MnFe (space group P-6m2) | PBEsol | near-Fermi-level density of states (DOS, window half-width ≈ 0.2 eV) 1.160 states/eV per atom | average electron speed at the Fermi level 3.491 10⁵ m/s
YScInN3 (space group P3m1), -2.4% biaxial strain in the (11-20) plane | PBEsol | calculated bandgap 1.08 eV
Ge1 Mg1 N1 Sb1 (space group P3m1, No. 156) | PBEsol | average volume per atom 20.5 Å^3/atom
monoclinic indium monoselenide, +1.5% uniaxial deformation along [010] | PET-OMAD-S+D3(BJ) (machine-learned potential) | average volume per atom 23.9 Å^3/atom
C2 N1 Ti2 V1 (space group P-3m1, No. 164) | TPSS | near-Fermi-level density of states (DOS, window half-width ≈ 0.2 eV) 0.300 states/eV per atom
C1 Ge1 Si2 (space group P-4m2, No. 115), +1% uniaxial deformation along [110] | r²SCAN | average volume per atom 15.2 Å^3/atom
ScAlO3 (scandium aluminate) (space group I4/mcm, No. 140) | PBE | CBM effective mass 1.26 m_e
Janus SnSSe (space group P3m1) | optB88-vdW | formation energy -0.37 eV per atom
Co1 Fe2 Pt1 (space group Cmmm, No. 65) | SevenNet-0 (machine-learned potential) (remark: without LO-TO splitting) | highest optical phonon frequency at Γ 216 1/cm
Ge1 Si2 (space group C2/m, No. 12), -1.5% isotropic strain within the (001) plane | PBEsol | E(ε) − E(0) 5.309 meV per atom | ⟨σ∥⟩ (tension positive) -2.731 GPa
N8 Si3 Zr3 (space group R-3m, No. 166) | PBE | formation energy -0.93 eV per atom
Pb3 S1 Se2 (space group Immm, No. 71) | PBEsol | formation energy -0.54 eV per atom